DFT results

orthorhombic B2 Fe1 Ru1 Y1 (Fdd2); r2SCAN meta-GGA; density: 6.66 g/cm³; energy above competing phases: 89 meV/atom; cohesive energy: 5.92 eV/atom; states at Fermi level: 0.28 per eV per atom
monoclinic Li1 Mg1 P3 Zn3 (Cm); r2SCAN meta-GGA; largest longitudinal piezoelectric stress coefficient e: 1.23 C/m²; largest longitudinal piezoelectric strain coefficient d: 12.9 pC/N; largest longitudinal piezoelectric voltage coefficient g: 76.9 mV m/N; largest piezoelectric shear coefficient of any cut: 22.2 pC/N; hydrostatic piezoelectric coefficient: 1.0 pC/N; largest coupling k² of a plate's longitudinal thickness vibration: 7.4 %
orthorhombic ordered Ge0.5Si0.5Cl2 (Amm2); the Bethe-Salpeter equation (on r²SCAN's bands); binding energy of the lowest singlet exciton by the Bethe-Salpeter equation: 1.022 eV; height of the first bright exciton above the lowest singlet: 0.000 meV; total oscillator strength of the first bright exciton: 2.45 per nm³; best-polarised oscillator strength of the first bright exciton: 7.4 per nm³; height of the lowest singlet exciton above the lowest triplet: 170.8 meV
cubic ordered Ba0.5Ca0.5 (Pm-3m); linear response in PBEsol; electron-phonon coupling λ: 0.41
tetragonal Ir1 Si1 Th1 (I41md); r2SCAN meta-GGA; density: 11.94 g/cm³; energy above competing phases: 9 meV/atom; cohesive energy: 6.99 eV/atom; states at Fermi level: 0.77 per eV per atom
orthorhombic Ac1 Co1 Pb2 (Cmcm), element: Co; r2SCAN meta-GGA; mean screening shift of Co 2p3/2: -0.25 eV
hexagonal H4 La1 Ni2 (P6/mmm); r2SCAN meta-GGA (remark: the magnetic order is undecided); largest atomic moment: 0.46 μB; magnetisation: 0.15 T; size of the spin polarisation at Fermi level: 13 %; lead of parallel spins over the best other order: 2 meV per magnetic atom
orthorhombic Mo1 O7 Te2 (Pmn21); r²SCAN+D4 (remark: without LO-TO splitting); highest zone-center phonon frequency: 920 cm-1